Ta2W3Mo2 (C2/m), neutral W vacancy (8-fold site), 28-atom cell
functional: HSE06
mean density of states in a window of roughly ±0.4 eV centred on EF: 0.476 states/eV per atom

NaLiNiO2 (P3m1)
functional: PBEsol
mean density of states in a window of roughly ±0.4 eV centred on EF: 0.411 states/eV per atom
spin polarization near the Fermi level: -83.60 %
largest local spin magnetic moment μ_spin: 1.456 Bohr magnetons

TaRu3B (Pm-3m), W atom occupying a Ta lattice site, 1 out of 8
functional: r2SCAN
mean density of states in a window of roughly ±0.4 eV centred on EF: 0.298 states/eV per atom

iridium monoboride (P6_3/mmc)
functional: r2SCAN
mean density of states in a window of roughly ±0.4 eV centred on EF: 0.138 states/eV per atom

Sc5Se4S (I4/m)
functional: HSE06
mean density of states in a window of roughly ±0.4 eV centred on EF: 0.329 states/eV per atom

Ba5V5O14 (P-3m1), P atom occupying a vanadium lattice site (site 2 of 3), 1 out of 5
functional: LDA
mean density of states in a window of roughly ±0.4 eV centred on EF: 0.245 states/eV per atom
spin polarization near the Fermi level: 28.29 %
total spin moment ms of the cell: 3.546 Bohr magnetons
largest local spin magnetic moment μ_spin: 1.448 Bohr magnetons

Sc2S (P6_3mc), neutral interstitial N, calculated in a cell of 24 atoms
functional: PBEsol
mean density of states in a window of roughly ±0.4 eV centred on EF: 0.767 states/eV per atom

Pt12AuSb3 (P4/mmm), neutral missing Pt atom (site 1 of 5), calculated in a cell of 32 atoms
functional: r2SCAN
mean density of states in a window of roughly ±0.4 eV centred on EF: 0.440 states/eV per atom

Fe13Ge3 (Pm-3m), Os atom occupying a Fe lattice site (site 2 of 4), 1 out of 26
functional: r2SCAN
mean density of states in a window of roughly ±0.4 eV centred on EF: 0.688 states/eV per atom
spin polarization near the Fermi level: -37.49 %
total spin moment ms of the cell: 64.14 Bohr magnetons
largest local spin magnetic moment μ_spin: 2.871 Bohr magnetons

PdAu3Cu2In3 (P-62m)
functional: HSE06
mean density of states in a window of roughly ±0.4 eV centred on EF: 0.264 states/eV per atom

Ti3S4Se2 (P3m1), neutral S vacancy (site 1 of 4), 36-atom cell
functional: rVV10
mean density of states in a window of roughly ±0.4 eV centred on EF: 0.501 states/eV per atom

Mo3CAs (Cmcm)
functional: r2SCAN
mean density of states in a window of roughly ±0.4 eV centred on EF: 0.698 states/eV per atom

TaS2 (R-3m)
functional: LDA
mean density of states in a window of roughly ±0.4 eV centred on EF: 0.473 states/eV per atom

AgGa2Se4 (P-42m), Cd atom occupying an Ag lattice site, 1 out of 4
functional: r2SCAN
mean density of states in a window of roughly ±0.4 eV centred on EF: 0.392 states/eV per atom

Nb2Mn3Ge (R-3m), Ta substituting for Nb, 6.25% Ta
functional: r2SCAN
mean density of states in a window of roughly ±0.4 eV centred on EF: 0.784 states/eV per atom
spin polarization near the Fermi level: 2.66 %
total spin moment ms of the cell: 38.33 Bohr magnetons
largest local spin magnetic moment μ_spin: 2.213 Bohr magnetons

Cd2SnGeAs4 (I-42m), neutral missing Sn atom, calculated in a cell of 32 atoms
functional: r2SCAN
mean density of states in a window of roughly ±0.4 eV centred on EF: 0.363 states/eV per atom